Computed values

Compound; Space group; Functional; Result
Cu₈Al; #139; PBEsol; "second-order elastic constant C33 197.0 GPa; second-order elastic constant C44 92.09 GPa; Poisson's ratio ν_H in the Hill approximation 0.343; longitudinal wave velocity of the polycrystalline aggregate 5.267 km/s; S-wave velocity of the polycrystalline material 2.574 km/s; Debye temperature from elastic constants 380.1 K"
Hf₂NbSb; #123; HSE06; "second-order elastic constant C33 262.8 GPa; second-order elastic constant C44 76.50 GPa; Poisson's ratio ν_H in the Hill approximation 0.263"
Y2SiS; I41/amd; PBEsol; "second-order elastic constant C33 200.5 GPa; second-order elastic constant C44 33.92 GPa; Poisson's ratio ν_H in the Hill approximation 0.238; longitudinal wave velocity of the polycrystalline aggregate 5.854 km/s; S-wave velocity of the polycrystalline material 3.434 km/s; Debye temperature from elastic constants 403.1 K"
Rb₂AsOF₅; #107; PBEsol; "second-order elastic constant C33 26.64 GPa; second-order elastic constant C44 7.97 GPa; Poisson's ratio ν_H in the Hill approximation 0.310; longitudinal wave velocity of the polycrystalline aggregate 2.740 km/s; S-wave velocity of the polycrystalline material 1.439 km/s; Debye temperature from elastic constants 184.4 K"
Cd₂SPo; #122; r2SCAN; "second-order elastic constant C33 56.38 GPa; second-order elastic constant C44 21.26 GPa; Poisson's ratio ν_H in the Hill approximation 0.362; longitudinal wave velocity of the polycrystalline aggregate 3.231 km/s; S-wave velocity of the polycrystalline material 1.504 km/s; Debye temperature from elastic constants 160.2 K"
YRuSi; #129; PBEsol; "second-order elastic constant C33 152.0 GPa; second-order elastic constant C44 47.25 GPa; Poisson's ratio ν_H in the Hill approximation 0.266; longitudinal wave velocity of the polycrystalline aggregate 5.525 km/s; S-wave velocity of the polycrystalline material 3.118 km/s; Debye temperature from elastic constants 388.7 K"
YScZnIn; #131; HISS; "second-order elastic constant C33 89.87 GPa; second-order elastic constant C44 68.38 GPa; Poisson's ratio ν_H in the Hill approximation 0.257; longitudinal wave velocity of the polycrystalline aggregate 4.647 km/s; S-wave velocity of the polycrystalline material 2.656 km/s; Debye temperature from elastic constants 310.0 K"
Y5Ag; P4/mmm; PBEsol; "second-order elastic constant C33 67.29 GPa; second-order elastic constant C44 36.65 GPa; Poisson's ratio ν_H in the Hill approximation 0.268; longitudinal wave velocity of the polycrystalline aggregate 3.910 km/s; S-wave velocity of the polycrystalline material 2.202 km/s; Debye temperature from elastic constants 239.0 K"
CsRbI2Cl12; R-3m; AM05; "second-order elastic constant C33 25.26 GPa; second-order elastic constant C44 1.78 GPa; Γ-point frequency of the computational cell's topmost phonon branch 277.3 cm-1; mixing enthalpy with respect to R3̄m CsICl₆ and R3̄m RbICl₆ -0.164 meV per atom; Poisson's ratio ν_H in the Hill approximation 0.338; longitudinal wave velocity of the polycrystalline aggregate 1.875 km/s"
Zr₂TiGe₂; #127; PBEsol; "second-order elastic constant C33 213.1 GPa; second-order elastic constant C44 115.6 GPa; Poisson's ratio ν_H in the Hill approximation 0.237; longitudinal wave velocity of the polycrystalline aggregate 6.092 km/s; S-wave velocity of the polycrystalline material 3.578 km/s; Debye temperature from elastic constants 450.8 K"
RuCuZn2; R-3m; PBEsol; "second-order elastic constant C33 299.3 GPa; second-order elastic constant C44 56.45 GPa; Poisson's ratio ν_H in the Hill approximation 0.338; longitudinal wave velocity of the polycrystalline aggregate 5.141 km/s; S-wave velocity of the polycrystalline material 2.542 km/s; Debye temperature from elastic constants 361.9 K"
Ti₂WB₂; #127; PBEsol; "second-order elastic constant C33 423.5 GPa; second-order elastic constant C44 187.4 GPa; Poisson's ratio ν_H in the Hill approximation 0.208; longitudinal wave velocity of the polycrystalline aggregate 7.376 km/s; S-wave velocity of the polycrystalline material 4.481 km/s; Debye temperature from elastic constants 657.4 K"
Hf₄Ru₃Ir; #139; PBEsol; "second-order elastic constant C33 316.3 GPa; second-order elastic constant C44 83.67 GPa; Poisson's ratio ν_H in the Hill approximation 0.350; longitudinal wave velocity of the polycrystalline aggregate 4.536 km/s; S-wave velocity of the polycrystalline material 2.181 km/s; Debye temperature from elastic constants 285.9 K"
LaPt4; I4/mmm; r2SCAN; "second-order elastic constant C33 184.9 GPa; second-order elastic constant C44 4.56 GPa; Γ-point frequency of the computational cell's topmost phonon branch 189.4 cm-1; Poisson's ratio ν_H in the Hill approximation 0.465; longitudinal wave velocity of the polycrystalline aggregate 3.307 km/s; S-wave velocity of the polycrystalline material 0.850 km/s"
Rh₂ZnIn₂; #127; PBEsol; "second-order elastic constant C33 196.6 GPa; second-order elastic constant C44 67.24 GPa; Poisson's ratio ν_H in the Hill approximation 0.348; longitudinal wave velocity of the polycrystalline aggregate 4.624 km/s; S-wave velocity of the polycrystalline material 2.232 km/s; Debye temperature from elastic constants 290.9 K"
Sc₇Hf₂; #162; HSE06; "second-order elastic constant C33 153.5 GPa; second-order elastic constant C44 15.44 GPa; Poisson's ratio ν_H in the Hill approximation 0.315"